First-principles data

4H-SiC:Al ([Al] = 10^20 cm⁻³, growth temperature 2200 °C, anion share 0.5) by VASP (PBEsol) => log10 of the hole concentration in cm⁻³ 19.40, acceptor level E_A 0.160 eV, log10 of the solid solubility limit in atoms/cm³ 20.63, dopant supersaturation -0.622 eV
MoTe₂:Nb ([Nb] = 10^19.7 cm⁻³, growth temperature 800 °C, anion share 1) by our DFT code (r²SCAN) => log10 of the hole concentration in cm⁻³ 19.56, acceptor level E_A 0.0649 eV, dopant supersaturation -0.308 eV
AlSb, doped with 10^19.5 cm⁻³ Be, grown at 900 °C with anion share 1 by VASP (PBEsol with hybrid band edges) => log10 of the hole concentration in cm⁻³ 19.47, dopant supersaturation -0.0570 eV
BP:Si ([Si] = 10^20.1 cm⁻³, growth temperature 1100 °C, anion share 0) by our DFT code (r²SCAN) => log10 of the hole concentration in cm⁻³ 20.09, acceptor level E_A 0.0762 eV, log10 of the solid solubility limit in atoms/cm³ 19.48, dopant supersaturation 0.341 eV
solid solution of 50 mol% ZnTe in CdTe, P-doped at a level of 10^18 cm⁻³, grown under hydrogen (10^−1 bar, 650 °C, anion share 0.8) and thermally annealed at 400 °C by VASP (PBEsol) => log10 of the hole concentration in cm⁻³ 18.08, acceptor level E_A 0.0472 eV, dopant supersaturation -0.179 eV
4H-SiC crystal grown in hydrogen (10^−1 bar, 2200 °C, anion share 0.9) with B incorporated at 10^20.5 cm⁻³ by our DFT code (r²SCAN) (remark: hydrogen from H2 or its compound with the anion, whichever gives it the lower chemical potential) => log10 of the hole concentration in cm⁻³ 20.36, acceptor level E_A 0.165 eV, dopant supersaturation 0.579 eV
MoS2, doped with 10^18.5 cm⁻³ Ta and 10^16.6 cm⁻³ O, grown at 1100 °C with anion share 1 and 10^−4 bar of hydrogen, annealed at 600 °C by our DFT code (r²SCAN) (remark: hydrogen from H2 or its compound with the anion, whichever gives it the lower chemical potential) => log10 of the hole concentration in cm⁻³ 18.02, acceptor level E_A 0.0980 eV, dopant supersaturation -0.456 eV
as-grown Si:Ga (Ga concentration 10^19.97 cm⁻³, growth at 900 °C) by VASP (PBEsol) => log10 of the hole concentration in cm⁻³ 19.97, log10 of the compensating charge density in e/cm³ 13.64, log10 of the solid solubility limit in atoms/cm³ 19.88, dopant supersaturation 0.0306 eV
WS₂:Nb ([Nb] = 10^20.7 cm⁻³, growth temperature 1000 °C, anion share 0.75) by VASP (PBEsol) => log10 of the hole concentration in cm⁻³ 20.70, log10 of the solid solubility limit in atoms/cm³ 20.84, dopant supersaturation -0.110 eV
WSe2, doped with 10^17.5 cm⁻³ Nb, grown at 1100 °C with anion share 0.12 by our DFT code (r²SCAN) => log10 of the hole concentration in cm⁻³ 17.36, acceptor level E_A 0.0823 eV, log10 of the solid solubility limit in atoms/cm³ 21.08, dopant supersaturation -1.55 eV
Si–30% Ge alloy with boron doping of 10^18.7 cm⁻³, grown at 700 °C under a hydrogen partial pressure of 10^−2 bar and post-annealed at 475 °C by VASP (PBEsol with hybrid band edges) => log10 of the hole concentration in cm⁻³ 18.70, log10 of the solid solubility limit in atoms/cm³ 18.76, dopant supersaturation -0.0195 eV
gallium-doped germanium with a dopant concentration of 10^20 cm⁻³, grown at 900 °C under a hydrogen partial pressure of 10^0 bar and subsequently annealed at 725 °C by VASP (PBEsol with hybrid band edges) => log10 of the hole concentration in cm⁻³ 20.00, log10 of the solid solubility limit in atoms/cm³ 20.67
BAs, doped with 10^19.55 cm⁻³ Be, grown at 880 °C with anion share 0.2 by VASP (PBEsol with hybrid band edges) => log10 of the hole concentration in cm⁻³ 19.55, acceptor level E_A 0.0474 eV, dopant supersaturation 0.179 eV
GaSe, doped with 10^17.9 cm⁻³ Zn and 10^20.7 cm⁻³ Te, grown at 900 °C with anion share 0.8 by our DFT code (r²SCAN) => log10 of the hole concentration in cm⁻³ 17.22, dopant supersaturation -0.159 eV
CuGaSe₂ with 10^19 magnesium dopant atoms per cubic centimetre, synthesized at 950 °C with the anion share set to 1 and the copper share to 0.6 by HSE (33% exact exchange) defect energies with mass action => log10 of the hole concentration in cm⁻³ 19.74, log10 of the solid solubility limit in atoms/cm³ 20.62, dopant supersaturation -0.424 eV
ZnTe–CdTe alloy (15% CdTe) doped with P to 10^19.35 cm⁻³ and grown at 1000 °C at anion share 0.2 by our DFT code (r²SCAN) => log10 of the hole concentration in cm⁻³ 19.35, dopant supersaturation -0.569 eV